Simulation summary

crystal, system, theory, remark, result
(0001)-oriented Ru with a (2×2) superstructure of hcp-bound O (one O per four surface Ru atoms), "MoCl5 adsorbed on a full inhibitor layer of (dimethylamino)trimethylsilane (bound by SiMe3(NMe2) → SiC3H9* + C2H6N*; 1.1 per nm²), slab cell with a surface area of 1.76 nm²", optB88-vdW//r2SCAN+rVV10, "not checked against measurements; the inhibitors move aside, over an unknown barrier", "adsorption energy of the intact molecule, negative when bound -3.55 eV"
clean W(110) surface, "reaction [C8H20NSi]* + HfCl4 → Cl* + [C8H20NSi]HfCl3* at a full inhibitor layer of (tert-butyl)(dimethylamino)dimethylsilane (bound by SiMe2(tBu)(NMe2) → SiC8H20N* + ½ H2; 2.0 per nm²), slab cell with a surface area of 1.48 nm²", optB88-vdW//r2SCAN+rVV10, not checked against measurements; an unconfirmed saddle, ΔE‡ relative to the separated reactants 0.65 eV; barrier height measured from the adsorbed state 1.31 eV
NH2- and H-passivated Si(100)-(2×1) with one of each on every dimer and the NH2 groups lined up on a single side of the row, "bis(ethylcyclopentadienyl)ruthenium adsorbed on a full inhibitor layer of butanethiol (bound by BuSH + NH2* → C4H9S* + NH3; 3.4 per nm²), 10 Pa gas pressure, 1.18 nm² cell", transition-state theory on rev-vdW-DF2//r2SCAN+rVV10, not checked against measurements; with estimated vibrations, "log10 of the equilibrium fractional coverage of the molecular (non-dissociated) precursor state at 250 °C, ignoring its reactions -9.2"
clean Cu(110) surface, "reaction [C6H6N]* + MoCl5 → Cl* + [C6H6N]MoCl4* at a full inhibitor layer of aniline (bound by aniline → C6H6N* + ½ H2; 3.7 per nm²), 10 Pa gas pressure, 1.08 nm² cell", transition-state theory on rev-vdW-DF2//r2SCAN+rVV10, "not checked against measurements; a lower path may exist; an unconfirmed saddle; each molecule is taken to wait as the bound ion; the adsorbed precursor is ionized, so this holds only at about one per cell; the product can fall back, so it assumes a further step that takes 1 s; with estimated vibrations", "common logarithm of the net per-site reaction rate in s⁻¹ at 250 °C, competition from other reactions ignored -6.0; common logarithm of the net per-site reaction rate in s⁻¹ at 400 °C, competition from other reactions ignored -7.9; common logarithm of the net per-site reaction rate in s⁻¹ at 550 °C, competition from other reactions ignored -9.0"
bare Mo(110), "reaction MoF6 → MoF5* + F* at a full inhibitor layer of 3-hexyne (bound by hexyne → C6H9* + ½ H2; 3.3 per nm²), 1.54 nm² cell, gas at 10 Pa", transition-state theory on r2SCAN+rVV10, "not checked against measurements; from a constrained structure, not a true saddle; the adsorbed precursor is ionized, so this holds only at about one per cell; the product can fall back, so it assumes a further step that takes 1 s; the rate leaves out the wait in a deeper state, so may be far too fast; the top may be a constrained point on the way into the layer; with estimated vibrations", "common logarithm of the net per-site reaction rate in s⁻¹ at 250 °C, competition from other reactions ignored 4.2; common logarithm of the net per-site reaction rate in s⁻¹ at 400 °C, competition from other reactions ignored 4.1; common logarithm of the net per-site reaction rate in s⁻¹ at 550 °C, competition from other reactions ignored 2.3"
aminated m-HfO2(001) with 3.8 bridging NH2/nm² and 3.8 bridging OH/nm², "reaction C4H9S* + H* → BuSH at a full inhibitor layer of butanethiol (bound by BuSH + NH2* → C4H9S* + NH3; 3.8 per nm²), slab cell with a surface area of 1.06 nm²", transition-state theory on r2SCAN+rVV10, this method missed its lab check on layers' densities and losses; a lower path may exist; the slab has a lower form, "common logarithm of the net per-site reaction rate in s⁻¹ at 150 °C, competition from other reactions ignored -1.1; common logarithm of the net per-site reaction rate in s⁻¹ at 250 °C, competition from other reactions ignored 2.7; common logarithm of the net per-site reaction rate in s⁻¹ at 350 °C, competition from other reactions ignored 5.2; common logarithm of the net per-site reaction rate in s⁻¹ at 450 °C, competition from other reactions ignored 6.7"
α-cristobalite SiO2(101) with 4.9 OCH3 per nm², "MoCl5 adsorbed, 1.63 nm² cell", optB88-vdW//r2SCAN+rVV10, not checked against measurements, "adsorption energy of the intact molecule, negative when bound -0.89 eV"
"bare cubic TaN(100), distorted", "reaction RuCpEt(CO)2 → RuC9H10O2* (in which its C bonds to the surface's N; RuCpEt(CO)2 = dicarbonyl(cyclopentadienyl)(ethyl)ruthenium), 1.54 nm² cell, gas at 10 Pa", transition-state theory on r2SCAN+rVV10, this method missed its lab check on sticking probabilities; a structure isn't fully relaxed; the ideal slab's distortion is peculiar to this cell; with estimated vibrations, "log₁₀ of the Arrhenius prefactor for the surface reaction starting from the adsorbed state, in s⁻¹, at 250 °C 12.8; decadic logarithm of the rate coefficient in s⁻¹ for reaction out of the adsorbed state at 250 °C 5.2"
bare (100) face of TiN, "reaction Ru(tmm)(CO)3 → Ru(tmm)(CO)2* + CO* (Ru(tmm)(CO)3 = tricarbonyl(trimethylenemethane)ruthenium) at a full inhibitor layer of pentanenitrile (bound by BuCN → C5H8N* + ½ H2; 2.8 per nm²), slab cell with a surface area of 1.78 nm²", optB88-vdW//r2SCAN+rVV10, not checked against measurements, "ΔE, separated reactants → adsorbed products -0.37 eV"
bare (100) face of TiC, "reaction HfCp(NMe2)3 → Hf(C5H5)(NMe2)2* + NMe2* (HfCp(NMe2)3 = (cyclopentadienyl)tris(dimethylamido)hafnium), slab cell with a surface area of 1.21 nm²", optB88-vdW//r2SCAN+rVV10, not checked against measurements, "ΔE, separated reactants → adsorbed products -1.84 eV"
amorphous Al2O3 with 7.2 OH per nm², "reaction O-[C6H12BO2]* + MoCl5 → O-MoCl4* + [C6H12BO2]Cl at a full inhibitor layer of pinacolborane (bound by HBpin + H* → BC6H12O2* + H2; 2.7 per nm²), less one molecule per cell,, 1.11 nm² cell", r2SCAN+rVV10, not checked against measurements; an unconfirmed saddle; one patch of a glass that a learned potential made; the slab has a lower form, ΔE‡ relative to the separated reactants -0.32 eV; barrier height measured from the adsorbed state 1.07 eV
"hydroxylated rutile SnO2(110), with 4.7 terminal OH and 4.7 bridging OH per nm²", "reaction O-H* + MoO2Cl2 → O-MoOCl2(OH)*, 1.29 nm² cell", rev-vdW-DF2//r2SCAN+rVV10, not checked against measurements; other bonds change too; sensitive to the slab's thickness; the product is barely a minimum, "ΔE, separated reactants → adsorbed products -0.54 eV"